Crystal  Space group  System  Theory  Remark  Result
monoclinic SnGeSb₄Te₈  Cm  -  HSE06+D3(BJ)  doubtful: the step to a band edge, which was taken from another method's bands, may not hold here  theoretical smallest valence-to-conduction band gap at the same k-point 0.308 eV
lautite (CuAsS)  -  (001) facet, t_film = 5.4 Å  r2SCAN meta-GGA  doubtful: it includes the strain energy of another functional's geometry  γ_surf 0.94 J m-2
hexagonal ordered W₀.₅Mo₀.₅Te₂  P6̄m2  As_Te defect (next to 3 Mo), substitution level 1/16  MS2  -  theoretical largest gap near EF 0.477 eV; theoretical energy separation between the highest filled and lowest empty states 0.000 eV
tetragonal Li₄BaP₂  I4₁/amd  neutral Li_P defect, 28-atom supercell  DFT (PBEsol)  -  avg. 1NN radial relaxation around the defect (+ outward, − inward) 0.177 Å; largest host-atom relaxation distance 0.801 Å